First-principles data

- Cl at the [001] Σ13 (510) symmetric tilt grain boundary in bcc Mo, most stable site, one solute atom per 0.76 nm²: r2SCAN shortest Cl-Mo distance from the solute 2.33 Å, Bader charge of the Cl solute -0.80 e, Voronoi volume of the Cl solute 17.4 Å³
- Cl-for-Si substitution at the (114)[1-10] symmetric tilt grain boundary in MoSi<sub>2</sub> with the C11b structure, most stable site, one solute atom per 0.81 nm²: r2SCAN shortest Cl-Mo distance from the solute 2.31 Å, shortest Cl-Si distance from the solute 2.73 Å, Bader charge of the Cl solute -0.69 e, Voronoi volume of the Cl solute 16.4 Å³
- Cl at the coincidence interface of Mo(110) with TiN(001), most stable site, one solute atom per 0.84 nm², matched at 12:10 surface cells, rotated by 26.2°, TiN strained by -1.9% and -4.1%: r2SCAN (remark: an idealized interface, with no sites tried inside the TiN) shortest Cl-Mo distance from the solute 2.37 Å, shortest Cl-N distance from the solute 2.78 Å, shortest Cl-Ti distance from the solute 3.20 Å, Bader charge of the Cl solute -0.74 e, Voronoi volume of the Cl solute 19.0 Å³